Calculated properties

Task: estimate the PBEsol ΔSCF on HSE06 geometries result for the mean line of the regular Hf atoms inside the amorphous HfO2 in a stack of HfO2/SiO2/Si(001) structure with nitridation of the SiO2 layer (remark: one small model of the interface).
Answer: difference of the Hf 4f binding energy from that of gaseous HfF4 (the solid's counted from the valence band maximum of Si, and the gas's from the vacuum level) -8.14 eV

Task: estimate the DFT (PBEsol) result for cobalt aluminide (space group Pm-3m) (stretched along [110], otherwise unconstrained) (remark: past the first instability in r2SCAN).
Answer: true stress at 27.5% elongation 37.9 GPa, true stress at 30% elongation 37.4 GPa and true stress at 32.5% elongation 36.6 GPa

Q: What does DFT (r2SCAN) give for Si-site-doped SiGe (F-43m) with 3.7×10²⁰ O atoms per cm³ (1.56% of that sublattice) (ordered alloy, periodic array of neutral dopants, at the undoped r2SCAN lattice, second-lowest competing form, site symmetry -43m) (remark: not checked against measurements)?
A: The E_rel vs. the preferred configuration of 3m site symmetry is 0.11 eV, the mean NN distance dNN of O is 2.222 Å and the displacement of the O atom from its ideal lattice site is 0.00 Å.

Task: estimate the DFT (r2SCAN) result for an In atom (bonded to 6 O; 3.29 Å from the defect) at interstitial H (charge -1; as H on metal; nearest metals Zn at 1.8 Å, In at 2.0 Å, In at 3.3 Å, In at 3.3 Å and In at 3.4 Å) in amorphous In-Zn oxide (In:Zn = 5:1) (remark: not checked against measurements; a learned potential made the glass; usually not the lowest form at this charge; without the cell's charged background, about 0.2 eV higher per unit of positive charge; with the core hole its sign may differ).
Answer: In 1s binding energy shift without final-state effects, relative to the In average in the defect-free film 0.03 eV and initial-state contribution to the In 1s binding energy shift, referenced to the same atom with no defect present 0.07 eV